At the DFT (PBE) level, Zr2VCo3Si3 (Amm2) (on the lattice of Zr2VRu3Si3) shows a mean density of states in a window of roughly ±0.2 eV centred on EF of 0.838 states/eV per atom, a spin polarization ratio near the Fermi energy of -28.71 % and a maximum local spin moment of 0.448 μB. At the DFT (PBE) level, rhombohedral ordered Zr0.5Ti0.5N (R-3m) shows a mean density of states in a window of roughly ±0.2 eV centred on EF of 0.409 states/eV per atom and a structural energy difference relative to the P3m1 form of -1.66 meV/atom. According to DFT-LDA, rhombohedral Cl3 Ni3 P3 Te1 (R3) (+1.6% uniaxial strain parallel to [0001]) has a mean density of states in a window of roughly ±0.2 eV centred on EF of 0.632 states/eV per atom, an energy relative to the unstrained structure of 0.459 meV/atom and a σ (uniaxial, tension positive) of 0.452 GPa. According to DFT (PBE), tetragonal LiO (lithium peroxide) (P42/mmc) (in the AgO lattice) has a mean density of states in a window of roughly ±0.2 eV centred on EF of 1.282 states/eV per atom and a Fermi-surface average of vF of 2.155 10⁵ m/s. According to DFT (PBEsol), tetragonal ordered Ti0.5Zr0.5C (P4/nmm) (in the HfZrC2 lattice) (remark: doubtful) has a mean density of states in a window of roughly ±0.2 eV centred on EF of 0.160 states/eV per atom. According to r2SCAN meta-GGA, hcp rhenium (P63/mmc) has a mean density of states in a window of roughly ±0.2 eV centred on EF of 0.724 states/eV per atom. According to PBE+SOC, trigonal C3 Si3 Sn2 (P3m1) (under 2 GPa pressure) has a mean density of states in a window of roughly ±0.2 eV centred on EF of 0.084 states/eV per atom. According to DFT (PBEsol), a sheet of MoSnSe4 has a mean density of states in a window of roughly ±0.2 eV centred on EF of 0.552 states/eV per atom. At the r2SCAN meta-GGA level, monoclinic Ge6 Pb1 Sn1 (Pm) ((100) plane strained biaxially by -1%) (remark: doubtful: the k-mesh, or the interpolation on it, may be too coarse) shows a mean density of states in a window of roughly ±0.2 eV centred on EF of 0.074 states/eV per atom. According to DFT (PBE), tetragonal Ba1 C1 Fe1 O2 (P4/mmm) has a mean density of states in a window of roughly ±0.2 eV centred on EF of 0.335 states/eV per atom, a spin polarization ratio near the Fermi energy of -2.40 % and a maximum local spin moment of 2.307 μB. According to DFT-LDA, trigonal Cd2 O5 Sb2 (P-3m1) (remark: doubtful) has a mean density of states in a window of roughly ±0.2 eV centred on EF of 0.069 states/eV per atom. At the DFT-LDA level, trigonal HfTe2 (hafnium ditelluride) (P-3m1) shows a mean density of states in a window of roughly ±0.2 eV centred on EF of 0.309 states/eV per atom and a Fermi-surface average of vF of 5.609 10⁵ m/s. At the rSCAN level, hexagonal ordered Au2Ge1.5Si1.5 (P-6m2) shows a mean density of states in a window of roughly ±0.2 eV centred on EF of 0.397 states/eV per atom. According to DFT (PBEsol), tetragonal Co2 Si2 Zr1 (I4/mmm) (+1.5% uniaxial strain parallel to [001]) has a mean density of states in a window of roughly ±0.2 eV centred on EF of 0.487 states/eV per atom, an energy relative to the unstrained structure of 2.362 meV/atom and a σ (uniaxial, tension positive) of 4.140 GPa. At the DFT (PBE) level, TaAg (Cmmm) shows a mean density of states in a window of roughly ±0.2 eV centred on EF of 0.685 states/eV per atom and a Fermi-surface average of vF of 5.596 10⁵ m/s. At the DFT (PBEsol) level, β1-trinickel silicide ((001) plane strained biaxially by +1%) (remark: doubtful) shows a mean density of states in a window of roughly ±0.2 eV centred on EF of 0.454 states/eV per atom.